We ran r2SCAN+rVV10 on the band of the Si-O stretch of O bonded to two Al and Si (one mode per cell) at the reacting site after the step O-H* + SiMe2(NMe2)2 → O-SiMe2(NMe2)* + HNMe2 on hydroxylated α-Al₂O₃(0001) slab bearing 15.3 bridging OH per square nanometer of surface (in-plane cell area of 1.4 nm²) (remark: not checked against measurements; the product may have lower forms) and found that its IR intensity per cell from the dynamic dipole normal to the surface is 180 km/mol.

When the band of the antisymmetric Ge-H stretch of GeH3 bonded to Ge (2 modes per cell) at the reacting site after the step GeH4(g) → GeH3* + H* (at two bonded surface atoms (bare Ge and bare Ge)) on Si(110) surface with all other sites capped by H (in-plane cell area of 1.3 nm²) is calculated with PBEsol (remark: not checked against measurements; the product may have lower forms), the IR intensity per cell from the dynamic dipole normal to the surface is 1.1 km/mol.

When the band of the rock of CH2 bonded to C and Mo (one mode per cell) at the reacting site after the step O-MoCl4* + AlEt3 → O-MoEtCl3* + AlEt2Cl (earlier: MoCl5 binds at O-H and loses Cl as HCl) on alpha-cristobalite SiO₂ (101) surface carrying 4.9 × 10¹⁴ single silanols/cm² (in-plane cell area of 1.6 nm²) is calculated with rev-vdW-DF2 (remark: not checked against measurements; the product may have lower forms), the IR intensity per cell from the dynamic dipole normal to the surface is 0.0 km/mol.

When the band of the bend of GeH bonded to Ge and two Si (2 modes per cell) at the reacting site before the step O-H* + SiMe3(NMe2) → O-SiMe3* + HNMe2 on Si₀.₅Ge₀.₅(100) dimer row with OH on Si and H on Ge in every dimer, alternating side to side (in-plane cell area of 1.2 nm²) is calculated with PBEsol (remark: not checked against measurements; one random arrangement of the alloy; rough, from few k-points), the integrated IR absorption intensity per cell, summed over both in-plane polarisations is 820 km/mol.